DFT results

Task: estimate the GGA-PBEsol result for Ti₂CN₄ [No. 164].
Answer: Debye temperature from elastic wave velocities 423.5 K

Q: What does r2SCAN+rVV10 give for Hg₄ZnS₄Se [No. 160] (remark: doubtful: the gap is so narrow that the bands may be crossed or inverted)?
A: The calculated electronic band gap is 0.05 eV.